Computed values

compound; functional; remark; formation energy (against HF(g), SiH4(g), HI(g) and H2(g)) [eV]
SiF2I* on Si-terminated Mo3Si(110); RPBE//rev-vdW-DF2; the same calculation in rev-vdW-DF2 missed its lab check; -3.59